DFT results

CuPt-type InAlP2, (11-20) surface, 8.1 Å slab by PBEsol+D3(BJ) => conduction band minimum below the vacuum level 4.11 eV
Ti4SiPd (P-6m2), (11-20) surface, 9.0 Å film by DFT (PBE) => electron work function 4.09 eV
Cd2Ta2O7 (Fd-3m), Li substituting for Cd, 1 in 8 by SevenNet-l3i5 (machine-learned potential) => energy of substitution -0.08 eV
cubic NaIn3 (Fm-3m) by DFT (PBE) => enthalpy of formation -0.08 eV per atom